Calculated properties

Calculations on Ni1 Ru2 [I4/mmm] with optB86b-vdW yield an in-plane ρ_0 × λ (⊥ c) of 4.182 10⁻¹⁶ Ω m² and a (ρλ)_c of 7.360 10⁻¹⁶ Ω m². Calculations on B1 Si1 [R3m] (in the AlB lattice) with PBEsol yield an in-plane ρ_0 × λ (⊥ c) of 6.507 10⁻¹⁶ Ω m² and a (ρλ)_c of 5.502 10⁻¹⁶ Ω m². Calculations on Ni2CuAl [P4/mmm] with r²SCAN+rVV10 yield an in-plane ρ_0 × λ (⊥ c) of 23.45 10⁻¹⁶ Ω m² and a (ρλ)_c of 12.67 10⁻¹⁶ Ω m². Calculations on Au1 C1 Mo2 [R3m] with r2SCAN yield an in-plane ρ_0 × λ (⊥ c) of 8.897 10⁻¹⁶ Ω m² and a (ρλ)_c of 13.09 10⁻¹⁶ Ω m². With r2SCAN, we obtain for Ga1 La1 Pd2 [R-3m] (in the LaPd2Sn lattice) an in-plane ρ_0 × λ (⊥ c) of 10.12 10⁻¹⁶ Ω m² and a (ρλ)_c of 24.48 10⁻¹⁶ Ω m². Calculations on fcc Ir [Fm-3m] (+1.6% biaxial strain in the (111) plane, other dimensions held) with r²SCAN+D3(BJ) yield an in-plane ρ_0 × λ (⊥ c) of 3.748 10⁻¹⁶ Ω m², a (ρλ)_c of 3.853 10⁻¹⁶ Ω m², an energy difference ΔE with respect to the unstrained lattice of 20.31 meV/atom and an average in-plane stress (tensile positive) of 13.81 GPa. With AM05, we obtain for WC-type molybdenum phosphide an in-plane ρ_0 × λ (⊥ c) of 12.37 10⁻¹⁶ Ω m² and a (ρλ)_c of 8.876 10⁻¹⁶ Ω m². With PBEsol, we obtain for Ag3 Cu1 [P-6m2] an in-plane ρ_0 × λ (⊥ c) of 7.831 10⁻¹⁶ Ω m², a (ρλ)_c of 8.735 10⁻¹⁶ Ω m², a Voigt-Reuss-Hill Poisson ratio ν_VRH of 0.364, a polycrystalline longitudinal sound velocity of 4.103 km/s, a polycrystalline shear wave velocity of 1.894 km/s and a Debye characteristic temperature from elastic data of 254.8 K. Calculations on Al1 Ga1 Ru2 [P4/mmm] with r2SCAN yield an in-plane ρ_0 × λ (⊥ c) of 6.003 10⁻¹⁶ Ω m² and a (ρλ)_c of 6.111 10⁻¹⁶ Ω m². Calculations on Ag1 Au1 Cu2 [P4/mmm] with r2SCAN yield an in-plane ρ_0 × λ (⊥ c) of 8.826 10⁻¹⁶ Ω m² and a (ρλ)_c of 9.002 10⁻¹⁶ Ω m². Calculations on In1 Mo3 [P4/mmm] (in the Ta3In lattice) with PBEsol yield an in-plane ρ_0 × λ (⊥ c) of 13.78 10⁻¹⁶ Ω m² and a (ρλ)_c of 27.07 10⁻¹⁶ Ω m². With PBEsol, we obtain for Nb3Ag2 [I4/mmm] an in-plane ρ_0 × λ (⊥ c) of 9.762 10⁻¹⁶ Ω m², a (ρλ)_c of 13.48 10⁻¹⁶ Ω m², a Voigt-Reuss-Hill Poisson ratio ν_VRH of 0.329, a polycrystalline longitudinal sound velocity of 5.099 km/s, a polycrystalline shear wave velocity of 2.575 km/s and a Debye characteristic temperature from elastic data of 333.0 K. With r2SCAN, we obtain for Nb1 P2 Zr1 [R3m] an in-plane ρ_0 × λ (⊥ c) of 14.24 10⁻¹⁶ Ω m² and a (ρλ)_c of 11.23 10⁻¹⁶ Ω m². Calculations on N2 Sc1 Ti1 [R-3m] with SG4 yield an in-plane ρ_0 × λ (⊥ c) of 9.927 10⁻¹⁶ Ω m² and a (ρλ)_c of 9.296 10⁻¹⁶ Ω m². With r2SCAN, we obtain for Au1 Ti1 Zr2 [P4/mmm] an in-plane ρ_0 × λ (⊥ c) of 14.35 10⁻¹⁶ Ω m² and a (ρλ)_c of 24.74 10⁻¹⁶ Ω m². Calculations on TaNbMo4 [P-3m1] with PBEsol yield an in-plane ρ_0 × λ (⊥ c) of 7.290 10⁻¹⁶ Ω m², a (ρλ)_c of 6.824 10⁻¹⁶ Ω m², a Voigt-Reuss-Hill Poisson ratio ν_VRH of 0.322, a polycrystalline longitudinal sound velocity of 5.837 km/s, a polycrystalline shear wave velocity of 2.991 km/s and a Debye characteristic temperature from elastic data of 396.1 K.